crystal & space group & method & bulk modulus B [GPa] \\
\hline
NaNbS2 & P63/mmc & r²SCAN & 83 \\